DFT results

At the r2SCAN-D4//ωB97X-D3(BJ) level, the pre-reactive complex for the protonolysis reaction Ti(CH$_3$O)F$_3$ + CH$_3$OH → Ti(CH$_3$O)$_2$F$_2$ + HF in the gas phase (2S+1 = 1) (remark: not checked against measurements) shows a ΔH_298 with respect to the isolated reactants of -54.3 kJ mol⁻¹.

At the PBEsol level, an added Cl atom in PdSi (space group Pnma, no. 62) (on a Si site, having kicked out the Si atom) (remark: not checked against measurements; a lower pair with a displaced host atom isn't counted) shows a formation energy relative to the most stable Cl site in the extreme Pd-rich limit, where a native defect has zero formation energy of 2.66 eV, a formation energy relative to the most stable Cl site in the extreme Si-rich limit, where a native defect has zero formation energy of 1.76 eV and a relative formation energy of Cl (most stable site = 0) at chemical potentials midway between the two limits of 1.86 eV.

At the HSE06 on r2SCAN geometries level, an In atom (bonded to 6 O; 3.70 Å from the defect) at an O vacancy holding one H (charge -1; as H on metal; the missing O was bonded to 2 In and 2 Zn; nearest metals Zn at 1.8 Å, Zn at 2.0 Å, In at 2.1 Å, In at 2.6 Å and Zn at 3.8 Å) in amorphous InGaZnO$_4$ (a-InGaZnO$_4$) (remark: such values missed their lab check, which had only other elements; a learned potential made the glass; it may ionize in a larger cell; metals trap two of the electrons, and in HSE06 such forms are almost never as stable as charge +1) shows a nuclear quadrupole interaction constant C_Q(¹¹⁵In) of -101 MHz.

According to r2SCAN+rVV10, titanium-doped ZrO$_2$ in the polar Pca2_1 phase, Ti on 12.5% of cation sites (film orientation (111), biaxial strain -2%, one Zr$_{28}$Ti$_4$O$_{64}$ SQS, switching path: uniform, via Pbcm, oxygen through the cation planes) (remark: not checked against measurements) has a polarization switching barrier of 83.9 meV per formula unit, an end-point energy difference of the switching path (final minus initial) at fixed dopant arrangement of -4.7 meV per formula unit, a half of the polarisation reversal 2P_s along the c-axis of 66.0 μC cm⁻² and an out-of-plane spontaneous polarization of 39.3 μC cm⁻².